When a Zn atom (bonded to 5 O; 3.93 Å from the defect) at interstitial H (charge -1; as H on metal; nearest metals In at 1.9 Å, In at 2.1 Å, In at 3.6 Å, In at 3.7 Å and In at 3.8 Å) in amorphous In-Zn-O with In:Zn = 2:1 is calculated with HSE06 on r²SCAN geometries (remark: such values missed their lab check; a learned potential made the glass; usually not the lowest form at this charge; the sign means little, as η is near 1), the ⁶⁷Zn quadrupolar coupling constant C_Q is -10.6 MHz.
When an adsorbed C atom on the Si-terminated TiSi(210) surface (b < c < a) is calculated with r²SCAN+rVV10//rev-vdW-DF2 (remark: the same calculation in rev-vdW-DF2 missed its lab check; the surface itself rearranges), the E<sub>form</sub> using CH<sub>4</sub> gas and H<sub>2</sub> gas as references is 2.46 eV.